crystal  symmetry  case  theory  principal ¹⁷O hyperfine value (smallest in size) [MHz]  principal ¹⁷O hyperfine value (middle in size) [MHz]  principal ¹⁷O hyperfine value (largest in size) [MHz]  core-polarization part of the isotropic ¹⁷O hyperfine coupling [MHz]
monoclinic HfO₂  -  Si atom occupying a Hf lattice site, charge +1, spin 1/2, about C1 symmetry, nucleus: O with 3 Hf at 2.04 to 2.14 Å, 2.71 Å from the atom with the most spin  hybrid DFT (HSE06)  -0.27  -0.41  -15.9  4.24
monoclinic InGaZnO₄  P2/m  Re atom occupying a Ga lattice site, Ga and Zn ordered in rows, charge +3, spin 1/2, about Cs symmetry, nucleus: O with 1 Re at 1.87 Å and 3 In at 2.34 to 2.38 Å, 1.87 Å from the atom with the most spin  hybrid DFT (HSE06)  8.59  12.8  -36.0  9.54